{"compound": "aluminum nitride AlN", "space_group": "F-43m, No. 216", "system": "(111) lamella of four hexagonal-stacked layers, for the pair of bounding faces", "method": "DFT (r2SCAN)", "expansion normal to the fault plane [Å]": -0.089, "electron potential-energy step across the fault, towards the cation face [eV]": 1.005}
{"compound": "2H-WSe2", "system": "defect pair of a W vacancy and an O substitutional on Se, 2H polytype, at the measured lattice, charge 0, Cs symmetry, local vibrational mode: the highest of 4", "method": "hybrid DFT (HSE06)", "remark": "the ground state's spin is unsure", "harmonic wavenumber ν̃ [cm⁻¹]": 616}